r²SCAN with HSE06 band edges predicts that a missing Cl atom in DyMoO4Cl (space group C2/m, No. 12) (remark: further charges may be stable) has a ZPL position for hole capture by a center of charge 0 of 2.51 eV, a relaxation energy for hole capture in charge state 0 of 1.18 eV, a mean phonon energy E_ph for capture of a hole by the 0 charge state of 74 meV, a HR factor S, lower limit (h⁺ capture, charge state 0) of 15.9, a classical nonradiative hole-trapping barrier (defect charge 0 before capture) of 0.37 eV and a vertical emission energy for radiative hole capture by the 0 state of 1.33 eV.
r²SCAN with HSE06 band edges gives P substituting for Si in Ga2Si2O7 (space group P21/c, No. 14) a ZPL position for hole capture by a center of charge 0 of 5.11 eV, a relaxation energy for hole capture in charge state 0 of 1.99 eV, a mean phonon energy E_ph for capture of a hole by the 0 charge state of 58 meV, a HR factor S, lower limit (h⁺ capture, charge state 0) of 34.3, a classical nonradiative hole-trapping barrier (defect charge 0 before capture) of 1.22 eV and a vertical emission energy for radiative hole capture by the 0 state of 3.12 eV.